{"formula": "PtCoO2", "sg": "R-3m, rhombohedral", "case": "delafossite structure, in shear on (0001) along [0-110], other stresses relaxed", "xc": "r2SCAN", "remark": "run without spin, though a magnetic state lies lower at the highest stress", "min. Pt-O distance at max. stress (neighbors defined at zero strain) [Å]": 2.16, "maximum Pt–O bond length at peak stress (bonds as defined in the unstrained crystal) [Å]": 2.16, "min. Co-O distance at max. stress (neighbors defined at zero strain) [Å]": 1.82, "maximum Co–O bond length at peak stress (bonds as defined in the unstrained crystal) [Å]": 1.95}